DFT results

GaCu2S2Br in I-4m2
functional: r²SCAN+rVV10, at 300 K with vibrations
vibrationally corrected r²SCAN volume at 300 K: 19.77 A^3/atom